Computed values

- Na2NbPdAs2 in Pccm: r²SCAN mass density 5.29 g/cm³, cohesive energy of the solid 3.67 eV per atom, N(E$_F$) 0.118 per eV per atom